First-principles data

compound; symmetry; system; theory; result
GaRh3; I4/mmm, tetragonal; -; optPBE-vdW; "density of states within about 0.2 eV of the Fermi energy 0.891 states/eV per atom; average v_F 2.124 10⁵ m/s"
AuGaZr; P63mc, hexagonal; -; r2SCAN; "density of states within about 0.2 eV of the Fermi energy 0.284 states/eV per atom; direction-averaged ω_p 2.303 eV; intraband plasma frequency ω_p (E ∥ ab) 2.485 eV; c-axis Drude plasma frequency 1.886 eV; bulk resistivity × MFP, directional mean 37.28 10⁻¹⁶ Ω m²; product of resistivity and electron mean free path in the ab plane 37.81 10⁻¹⁶ Ω m²"
CuHfIn; P63mc, hexagonal; -; LDA; density of states within about 0.2 eV of the Fermi energy 0.260 states/eV per atom
W2B; I4/mcm; +1.5% biaxial strain in the (110) plane; MS2; density of states within about 0.2 eV of the Fermi energy 0.565 states/eV per atom